First-principles data

Task: estimate the r²SCAN with HSE06 band edges result for O vacancy in SrCa5O6 [C2/m] (site 8j at 0.24 0.33 0.75) (remark: further charges may be stable).
Answer: number of singly occupied orbitals in the +2 charge state 0.00, number of singly occupied orbitals in the +1 charge state 1 and number of singly occupied orbitals in the 0 charge state 0.00

Q: What does r²SCAN with HSE06 band edges give for an Al-on-Zr substitution in Sr4Zr3TiO12 [P-1] (site multiplicity 1, Wyckoff letter b, coordinates 0, 0, 0.5) (remark: further charges may be stable)?
A: The number of singly occupied orbitals in the +1 charge state is 0.00, the number of singly occupied orbitals in the 0 charge state is 1 and the number of singly occupied orbitals in the -1 charge state is 0.00.

Task: estimate the r²SCAN with HSE06 band edges result for an Al-on-Mg substitution in chalcopyrite magnesium germanium arsenide (remark: further charges may be stable).
Answer: number of singly occupied orbitals in the +1 charge state 0.00 and number of singly occupied orbitals in the 0 charge state 1

Task: estimate the r²SCAN with HSE06 band edges result for a Li-on-Sr substitution in SrCa(CO3)2 [Pmc21] (remark: further charges may be stable).
Answer: number of singly occupied orbitals in the 0 charge state 1 and number of singly occupied orbitals in the -1 charge state 0.00

Q: What does r²SCAN+rVV10 with HSE06 band edges give for the Se vacancy in silicon diselenide [P21/c] (reduced coordinates (0.49, 0.19, 0.73), position 4e)?
A: The number of singly occupied orbitals in the +2 charge state is 0.00, the number of singly occupied orbitals in the 0 charge state is 0.00, the number of singly occupied orbitals in the -1 charge state is 1 and the number of singly occupied orbitals in the -2 charge state is 0.00.

Q: What does r²SCAN with HSE06 band edges give for a Si-on-vanadium substitution in V2Te2O9 [P21/c] (reduced coordinates (0.29, 0.54, 0.26), position 4e)?
A: The number of singly occupied orbitals in the +2 charge state is 1, the number of singly occupied orbitals in the +1 charge state is 0.00, the number of singly occupied orbitals in the 0 charge state is 1 and the number of singly occupied orbitals in the -1 charge state is 0.00.

Q: What does r²SCAN with HSE06 band edges give for Sn vacancy in chalcopyrite ZnSnP2 [I-42d] (remark: further charges may be stable)?
A: The number of singly occupied orbitals in the +2 charge state is 0.00, the number of singly occupied orbitals in the +1 charge state is 1 and the number of singly occupied orbitals in the 0 charge state is 0.00.

Q: What does r²SCAN+rVV10 with HSE06 band edges give for interstitial Ca in Ca5Bi3F [I4/mcm] (remark: further charges may be stable)?
A: The number of singly occupied orbitals in the +1 charge state is 1.

Task: estimate the r²SCAN with HSE06 band edges result for F on O's site in AlVO4 [C2/m] (site 4i at 0.14 0 0.01) (remark: further charges may be stable).
Answer: number of singly occupied orbitals in the +1 charge state 0.00 and number of singly occupied orbitals in the 0 charge state 1

Task: estimate the r²SCAN+rVV10 with HSE06 band edges result for a Ga-on-Sn substitution in 2H-tin disulfide.
Answer: number of singly occupied orbitals in the +3 charge state 0.00, number of singly occupied orbitals in the +2 charge state 1, number of singly occupied orbitals in the +1 charge state 0.00 and number of singly occupied orbitals in the -1 charge state 0.00

Task: estimate the r²SCAN with HSE06 band edges result for a vanadium-on-Mg substitution in MgCd2S3 [Imm2].
Answer: number of singly occupied orbitals in the +2 charge state 1, number of singly occupied orbitals in the +1 charge state 2 and number of singly occupied orbitals in the 0 charge state 3

Q: What does r²SCAN with HSE06 band edges give for the Be vacancy in beryllium sulfide [R3m] (3a site at (0, 0, 0.68)) (remark: further charges may be stable)?
A: The number of singly occupied orbitals in the -1 charge state is 1 and the number of singly occupied orbitals in the -2 charge state is 0.00.

Task: estimate the r²SCAN with HSE06 band edges result for an Al-on-Ti substitution in Ba2Ti4O9F2 [C2/m] (on the 4i (0.17, 0, 0.23) site) (remark: further charges may be stable).
Answer: number of singly occupied orbitals in the 0 charge state 1 and number of singly occupied orbitals in the -1 charge state 0.00

Q: What does r²SCAN with HSE06 band edges give for W vacancy in Sc2WO6 [P42/mnm]?
A: The number of singly occupied orbitals in the +2 charge state is 0.00, the number of singly occupied orbitals in the +1 charge state is 1, the number of singly occupied orbitals in the 0 charge state is 0.00, the number of singly occupied orbitals in the -1 charge state is 1, the number of singly occupied orbitals in the -2 charge state is 0.00 and the number of singly occupied orbitals in the -4 charge state is 0.00.

Q: What does r²SCAN with HSE06 band edges give for a Co-on-Sn substitution in strontium stannate [Imma] (remark: further charges may be stable; The perfect crystal gains by a distortion that a defect or a carrier set off in another calculation, so it is probably unstable at 0 K, and these numbers are for the undistorted form)?
A: The number of singly occupied orbitals in the +2 charge state is 3, the number of singly occupied orbitals in the +1 charge state is 2, the number of singly occupied orbitals in the -1 charge state is 4 and the number of singly occupied orbitals in the -2 charge state is 3.

Q: What does r²SCAN with HSE06 band edges give for a Co-on-Ga substitution in CdGaON [Pca21]?
A: The number of singly occupied orbitals in the +2 charge state is 0.00, the number of singly occupied orbitals in the +1 charge state is 5 and the number of singly occupied orbitals in the 0 charge state is 4.